{"compound": "InCp + CH₃CH₂OH → In(CH₃CH₂O) + CpH (gas phase)", "method": "transition-state theory with Eckart tunneling on PBE0-D3(BJ)//ωB97X-D3(BJ)", "remark": "the same calculation in ωB97M-V missed its lab check on rates", "log10 k at 100 °C (high-pressure limit, k in cm³ molecule⁻¹ s⁻¹)": -21.0, "log10 k at 200 °C (high-pressure limit, k in cm³ molecule⁻¹ s⁻¹)": -19.5, "log10 k at 300 °C (high-pressure limit, k in cm³ molecule⁻¹ s⁻¹)": -18.6, "log10 k at 400 °C (high-pressure limit, k in cm³ molecule⁻¹ s⁻¹)": -17.9}
{"compound": "the gas-phase protolysis Ti(CH3CH(CH3)O)4 + HCl → Ti(CH3CH(CH3)O)3Cl + CH3CH(CH3)OH", "method": "transition-state theory with Eckart tunneling on ωB97M-V//ωB97X-D3(BJ)", "remark": "this method missed its lab check on rates; overstated, as the saddle lies below the reactants", "log10 k at 100 °C (high-pressure limit, k in cm³ molecule⁻¹ s⁻¹)": -10.3, "log10 k at 200 °C (high-pressure limit, k in cm³ molecule⁻¹ s⁻¹)": -11.0, "log10 k at 300 °C (high-pressure limit, k in cm³ molecule⁻¹ s⁻¹)": -11.5, "log10 k at 400 °C (high-pressure limit, k in cm³ molecule⁻¹ s⁻¹)": -11.8}
{"compound": "gas-phase protolysis TiCpCl3 + HI → TiCl3I + CpH", "method": "transition-state theory with Eckart tunneling on ωB97M-V//ωB97X-D3(BJ)", "remark": "this method missed its lab check on rates", "log10 k at 100 °C (high-pressure limit, k in cm³ molecule⁻¹ s⁻¹)": -38.3, "log10 k at 200 °C (high-pressure limit, k in cm³ molecule⁻¹ s⁻¹)": -33.4, "log10 k at 300 °C (high-pressure limit, k in cm³ molecule⁻¹ s⁻¹)": -30.1, "log10 k at 400 °C (high-pressure limit, k in cm³ molecule⁻¹ s⁻¹)": -27.8}
{"compound": "gas-phase conversion of AlH(C₂H₅)₂ to AlH₂(C₂H₅) via protonolysis by H₂ with release of C₂H₆", "method": "transition-state theory with Eckart tunneling on ωB97M-V//ωB97X-D3(BJ)", "remark": "this method missed its lab check on rates", "log10 k at 100 °C (high-pressure limit, k in cm³ molecule⁻¹ s⁻¹)": -26.7, "log10 k at 200 °C (high-pressure limit, k in cm³ molecule⁻¹ s⁻¹)": -23.8, "log10 k at 300 °C (high-pressure limit, k in cm³ molecule⁻¹ s⁻¹)": -21.8, "log10 k at 400 °C (high-pressure limit, k in cm³ molecule⁻¹ s⁻¹)": -20.4}
{"compound": "gas-phase ligand exchange SiH₂(CH₃)[N(CH₃)₂] + AlH₃ ⟶ SiH₃N(CH₃)₂ + AlH₂(CH₃)", "method": "transition-state theory with Eckart tunneling on PW6B95-D3(BJ)//ωB97X-D3(BJ)", "remark": "not checked against measurements", "log10 k at 100 °C (high-pressure limit, k in cm³ molecule⁻¹ s⁻¹)": -21.0, "log10 k at 200 °C (high-pressure limit, k in cm³ molecule⁻¹ s⁻¹)": -19.6, "log10 k at 300 °C (high-pressure limit, k in cm³ molecule⁻¹ s⁻¹)": -18.6, "log10 k at 400 °C (high-pressure limit, k in cm³ molecule⁻¹ s⁻¹)": -17.9}
{"compound": "reaction Hf(N(CH₃)₂)4(g) + SiHCl₃(g) → Hf(N(CH₃)₂)3(SiCl₃)(g) + HN(CH₃)₂(g)", "method": "transition-state theory with Eckart tunneling on r2SCAN-D4//ωB97X-D3(BJ)", "remark": "not checked against measurements", "log10 k at 100 °C (high-pressure limit, k in cm³ molecule⁻¹ s⁻¹)": -20.4, "log10 k at 200 °C (high-pressure limit, k in cm³ molecule⁻¹ s⁻¹)": -19.3, "log10 k at 300 °C (high-pressure limit, k in cm³ molecule⁻¹ s⁻¹)": -18.6, "log10 k at 400 °C (high-pressure limit, k in cm³ molecule⁻¹ s⁻¹)": -18.0}
{"compound": "gas-phase protolysis Rh(EtCp)(chd) + HI → Rh(chd)I + EtCpH", "system": "EtCpH: 1-ethylcyclopentadiene, chd: 1,3-cyclohexadiene", "method": "transition-state theory with Eckart tunneling on ωB97M-V//ωB97X-D3(BJ)", "remark": "this method missed its lab check on rates", "log10 k at 100 °C (high-pressure limit, k in cm³ molecule⁻¹ s⁻¹)": -22.2, "log10 k at 200 °C (high-pressure limit, k in cm³ molecule⁻¹ s⁻¹)": -20.4, "log10 k at 300 °C (high-pressure limit, k in cm³ molecule⁻¹ s⁻¹)": -19.3, "log10 k at 400 °C (high-pressure limit, k in cm³ molecule⁻¹ s⁻¹)": -18.4}
{"compound": "abstraction reaction Nb(CH₃O)₅ + CH₃ → Nb(CH₃O)₄(HCHO) + CH₄ in the gas phase", "method": "transition-state theory with Eckart tunneling on r2SCAN-D4//ωB97X-D3(BJ)", "remark": "not checked against measurements", "log10 k at 100 °C (high-pressure limit, k in cm³ molecule⁻¹ s⁻¹)": -16.6, "log10 k at 200 °C (high-pressure limit, k in cm³ molecule⁻¹ s⁻¹)": -16.1, "log10 k at 300 °C (high-pressure limit, k in cm³ molecule⁻¹ s⁻¹)": -15.7, "log10 k at 400 °C (high-pressure limit, k in cm³ molecule⁻¹ s⁻¹)": -15.3}
{"compound": "gas-phase conversion of SiHCl(CH₃)₂ to SiH₂ClCH₃ via protonolysis by H₂ with release of CH₄", "method": "transition-state theory with Eckart tunneling on PW6B95-D3(BJ)//ωB97X-D3(BJ)", "remark": "the same calculation in ωB97M-V missed its lab check on rates", "log10 k at 100 °C (high-pressure limit, k in cm³ molecule⁻¹ s⁻¹)": -50.4, "log10 k at 200 °C (high-pressure limit, k in cm³ molecule⁻¹ s⁻¹)": -42.4, "log10 k at 300 °C (high-pressure limit, k in cm³ molecule⁻¹ s⁻¹)": -37.2, "log10 k at 400 °C (high-pressure limit, k in cm³ molecule⁻¹ s⁻¹)": -33.5}
{"compound": "the gas-phase protolysis SiH(CH3)3 + CH3CH2OH → Si(CH3)3(OCH2CH3) + H2", "method": "transition-state theory with Eckart tunneling on ωB97M-V//ωB97X-D3(BJ)", "remark": "this method missed its lab check on rates", "log10 k at 100 °C (high-pressure limit, k in cm³ molecule⁻¹ s⁻¹)": -33.9, "log10 k at 200 °C (high-pressure limit, k in cm³ molecule⁻¹ s⁻¹)": -29.8, "log10 k at 300 °C (high-pressure limit, k in cm³ molecule⁻¹ s⁻¹)": -27.2, "log10 k at 400 °C (high-pressure limit, k in cm³ molecule⁻¹ s⁻¹)": -25.3}
{"compound": "gas-phase conversion of WOF₃I to WOF₂I₂ via protonolysis by HI with release of HF", "method": "transition-state theory with Eckart tunneling on PBE0-D3(BJ)//ωB97X-D3(BJ)", "remark": "the same calculation in ωB97M-V missed its lab check on rates", "log10 k at 100 °C (high-pressure limit, k in cm³ molecule⁻¹ s⁻¹)": -20.4, "log10 k at 200 °C (high-pressure limit, k in cm³ molecule⁻¹ s⁻¹)": -19.0, "log10 k at 300 °C (high-pressure limit, k in cm³ molecule⁻¹ s⁻¹)": -18.1, "log10 k at 400 °C (high-pressure limit, k in cm³ molecule⁻¹ s⁻¹)": -17.5}
{"compound": "the gas-phase ligand exchange Cu(acac)2 + SiH(CH3)3 → CuH(acac) + Si(CH3)3(OC(CH3)(CHC(CH3)(O)))", "system": "acac: acetylacetonate", "method": "transition-state theory with Eckart tunneling on PW6B95-D3(BJ)//ωB97X-D3(BJ)", "remark": "not checked against measurements", "log10 k at 100 °C (high-pressure limit, k in cm³ molecule⁻¹ s⁻¹)": -27.8, "log10 k at 200 °C (high-pressure limit, k in cm³ molecule⁻¹ s⁻¹)": -25.2, "log10 k at 300 °C (high-pressure limit, k in cm³ molecule⁻¹ s⁻¹)": -23.5, "log10 k at 400 °C (high-pressure limit, k in cm³ molecule⁻¹ s⁻¹)": -22.2}
{"compound": "gas-phase reaction Hf(CH3)2Cp2 + Si(NH2)4 → Hf(CH3)2(NH2)Cp + Si(NH2)3(cyclo[CHCHCHCHCH])", "system": "second reactant: a molecular model of an amino group; surface modeled: silicon nitride", "method": "transition-state theory with Eckart tunneling on PW6B95-D3(BJ)//ωB97X-D3(BJ)", "remark": "not checked against measurements; another of the model's groups binds in the highest saddle, which may lie too low; a lower saddle may exist", "log10 k at 100 °C (high-pressure limit, k in cm³ molecule⁻¹ s⁻¹)": -35.0, "log10 k at 200 °C (high-pressure limit, k in cm³ molecule⁻¹ s⁻¹)": -31.0, "log10 k at 300 °C (high-pressure limit, k in cm³ molecule⁻¹ s⁻¹)": -28.5, "log10 k at 400 °C (high-pressure limit, k in cm³ molecule⁻¹ s⁻¹)": -26.7}
{"compound": "gas-phase abstraction Rh(C2H4)2(acac) + O → Rh(CH3C(O)CHC(CH2)O)(C2H4)2 + OH", "system": "acac: acetylacetonate", "method": "transition-state theory with Eckart tunneling on ωB97M-V//ωB97X-D3(BJ)", "remark": "not checked against measurements", "log10 k at 100 °C (high-pressure limit, k in cm³ molecule⁻¹ s⁻¹)": -14.1, "log10 k at 200 °C (high-pressure limit, k in cm³ molecule⁻¹ s⁻¹)": -13.7, "log10 k at 300 °C (high-pressure limit, k in cm³ molecule⁻¹ s⁻¹)": -13.3, "log10 k at 400 °C (high-pressure limit, k in cm³ molecule⁻¹ s⁻¹)": -13.0}
{"compound": "the gas-phase protolysis SiH3CH3 + H2 → SiH4 + CH4", "method": "transition-state theory with Eckart tunneling on ωB97M-V//ωB97X-D3(BJ)", "remark": "this method missed its lab check on rates", "log10 k at 100 °C (high-pressure limit, k in cm³ molecule⁻¹ s⁻¹)": -53.5, "log10 k at 200 °C (high-pressure limit, k in cm³ molecule⁻¹ s⁻¹)": -45.1, "log10 k at 300 °C (high-pressure limit, k in cm³ molecule⁻¹ s⁻¹)": -39.4, "log10 k at 400 °C (high-pressure limit, k in cm³ molecule⁻¹ s⁻¹)": -35.3}
{"compound": "the gas-phase oxidative addition RhH(CO)3 + HBr → RhH2Br(CO)3", "method": "transition-state theory with Eckart tunneling on CCSD(T)//ωB97X-D3(BJ)", "remark": "the same calculation in ωB97M-V missed its lab check on rates; may be far slower at low pressure; its basis overbinds saddles with such heavy atoms, so the barrier is probably too low", "log10 k at 100 °C (high-pressure limit, k in cm³ molecule⁻¹ s⁻¹)": -15.0, "log10 k at 200 °C (high-pressure limit, k in cm³ molecule⁻¹ s⁻¹)": -14.6, "log10 k at 300 °C (high-pressure limit, k in cm³ molecule⁻¹ s⁻¹)": -14.4, "log10 k at 400 °C (high-pressure limit, k in cm³ molecule⁻¹ s⁻¹)": -14.2}